HgSrRb2Cl6 (No. 14)
functional: r²SCAN+rVV10
magnitude of e²qQ/h at the Sr site: 4.47 MHz
max. NQR freq. (Sr): 0.713 MHz

PuZnKS3 (No. 63)
functional: r²SCAN+rVV10 shifted to the HSE06 gap
n_∞: 2.17
electronic part of the relative permittivity (ε_el): 4.70
real refractive index (589 nm): 2.28
Δn (long-wavelength limit): 0.208
birefringence at 589 nm: 0.305
absorption threshold for vertical transitions at α = 1 μm⁻¹: 2.79 eV

TaCl4F (No. 82)
functional: r²SCAN+rVV10
average electron effective mass: 4.00 m_e

AmLiSe2 (No. 166)
functional: r2SCAN
V/N: 24.2 Å³/atom

AgNiSr2N (No. 123)
functional: r2SCAN
imaginary part of the interband dielectric function at 0.5 eV: 26
imaginary part of the interband dielectric function at 0.75 eV: 14
imaginary part of the interband dielectric function at 1 eV: 11
imaginary part of the interband dielectric function at 1.25 eV: 11
imaginary part of the interband dielectric function at 1.5 eV: 11
imaginary part of the interband dielectric function at 2 eV: 9.7

W5Nb2Ta5 (No. 12)
functional: r2SCAN
stiffness matrix element C11: 351 GPa
stiffness matrix element C12: 191 GPa
stiffness matrix element C13: 184 GPa
stiffness matrix element C22: 327 GPa
stiffness matrix element C23: 216 GPa
stiffness matrix element C33: 321 GPa

NiTa2TeSe4 (No. 63)
functional: r²SCAN+rVV10
α_s (opaque sample): 60 %
visible transmittance T_vis at a film thickness of 10 nm: 41 %
width of the hyperbolic frequency range: 0.00 eV
average interband ε₂ between 800 and 2500 nm: 12

LaAg5Ga2 (Immm)
functional: r2SCAN
maximum ρλ over the transport axes: 18.2 ×10⁻¹⁶ Ω m²

Rb6CaO4 (P63mc)
functional: r2SCAN
electric field gradient V_zz at Ca: -0.134 ×10²¹ V/m²
electric field gradient asymmetry η at the calcium nucleus: 0.00
magnitude of e²qQ/h at the Ca site: 0.132 MHz
max. NQR freq. (Ca): 0.028 MHz

In5Y4Ca (No. 123)
functional: r2SCAN
reflectivity at 450 nm: 63 %
reflectivity at 550 nm: 60 %
reflectivity at 633 nm: 60 %
reflectivity at 650 nm: 60 %

kuksite (Pb3Zn3TeO14P2)
functional: HSE06
computed VBM–CBM gap: 4.70 eV
experimental value: band gap 4.9 eV (trigonal)

Ir9FeW2 (No. 123)
functional: r2SCAN
Fe spin moment magnitude (with SOC): 3.46 μB